Calculated properties

[scattering in proportion to the density of states in r²SCAN with spin-orbit coupling] hexagonal Nb2TaN3 (space group P-6m2), temperature: 300: S (undoped, T = 300 K, τ⁻¹ ∝ DOS) = -31 uV/K
[scattering in proportion to the density of states in r²SCAN with spin-orbit coupling] tetragonal ordered In0.5Ga0.5N (space group P-4m2), temperature: 300: S (undoped, T = 300 K, τ⁻¹ ∝ DOS) = -259 uV/K